Calculated properties

Task: estimate the r²SCAN result for CrWN2 in Amm2.
Answer: calculated band gap including spin-orbit coupling 0.00 eV

Task: estimate the HSE06 result for a disordered solid solution of Ga0.75Sc0.25TaO4 in #13.
Answer: calculated band gap including spin-orbit coupling 5.20 eV, calculated direct band gap 5.50 eV and calculated band gap bowing parameter 0.88 eV